InGaZnO<sub>4</sub> (amorphous, low density, 5.24 g/cm³), In atom (bonded to 5 O; to 6 O without the defect; 3.89 Å from the defect) at interstitial H (charge -1; as H on metal; nearest metals Ga at 1.6 Å, In at 2.0 Å, Ga at 2.9 Å, Ga at 3.1 Å and Ga at 3.1 Å) by HSE06 on r2SCAN geometries (remark: such values missed their lab check, which had only other elements; a learned potential made the glass; usually not the lowest form at this charge) → quadrupole coupling C_Q of ¹¹⁵In -266 MHz